When $\mathrm{Si_{i}}$ migration in TaB$_{2}$ in P6/mmm is calculated with optB86b-vdW on r2SCAN geometries (remark: not checked against measurements; a lower path may be missing), the migration energy in the (001) plane is 3.50 eV, the upper bound on the migration barrier for three-dimensional diffusion is 3.62 eV, the dissolution energy of Si at the rate-limiting saddle point (reference: bulk silicon) is 11.26 eV and the migration barrier for purely interstitial diffusion, without occupying a host lattice site is 0.44 eV.
We ran DFT-r2SCAN on vacancy-assisted palladium migration in MoSi$_{2}$ in I4/mmm (Si-site substitutional–vacancy pair, vacancy also on the Si site) (remark: not checked against measurements; an upper bound; activation energies built on it missed their lab check) and found that its migration energy in the (001) plane is 1.08 eV, its upper bound on the migration barrier for three-dimensional diffusion is 2.61 eV and its highest saddle-point energy for solute jumps, relative to the most stable solute–vacancy pair is 0.34 eV.
When La migration by the vacancy mechanism in RuAl in Pm-3m (on Al's site, paired with a vacancy of Al) is calculated with DFT-r2SCAN (remark: not checked against measurements; a structure wasn't relaxed in its final electronic state; an upper bound; activation energies built on it missed their lab check), the migration energy for three-dimensional diffusion is 3.96 eV and the highest saddle-point energy for solute jumps, relative to the most stable solute–vacancy pair is 1.82 eV.
When Pt migration by the vacancy mechanism in CuAl2 in I4/mcm (starting from Pt on Al's site and a vacancy of Al, whose lowest pair has Pt moved to Cu's site) is calculated with optB86b-vdW on r2SCAN geometries (remark: not checked against measurements; activation energies built on it missed their lab check), the energy barrier for migration parallel to [001] is 0.85 eV, the upper bound on the migration barrier for three-dimensional diffusion is 0.98 eV and the highest saddle-point energy for solute jumps, relative to the most stable solute–vacancy pair is 0.85 eV.
When Bi migration by the vacancy mechanism in TiSi2 in Cmcm (on Si's site, paired with a vacancy of Si, axes a < c < b) is calculated with RPBE on r2SCAN geometries (remark: not checked against measurements; activation energies built on it missed their lab check), the migration energy in the (010) plane is 1.19 eV, the upper bound on the migration barrier for three-dimensional diffusion is 2.70 eV and the highest saddle-point energy for solute jumps, relative to the most stable solute–vacancy pair is 0.39 eV.
When $\mathrm{Ga_{i}}$ migration in WN in Pm-3m is calculated with RPBE on r2SCAN geometries (remark: not checked against measurements), the migration energy for three-dimensional diffusion is 5.11 eV and the dissolution energy of Ga at the rate-limiting saddle point (reference: bulk gallium) is 6.85 eV.
We ran optB86b-vdW on r2SCAN geometries on vacancy-assisted calcium migration in Ti$_{3}$SiC$_{2}$ in P6$_{3}$/mmc (Si-site substitutional–vacancy pair, vacancy also on the Si site) (remark: not checked against measurements; activation energies built on it missed their lab check) and found that its migration energy in the (001) plane is 0.94 eV and its highest saddle-point energy for solute jumps, relative to the most stable solute–vacancy pair is 0.81 eV.
When In migration by the interstitial mechanism in zinc-blende AlAs in F-43m (path: the lowest for long-range travel, charge +3) is calculated with DFT-HSE06 (remark: not checked against measurements), the diffusion barrier is 1.52 eV.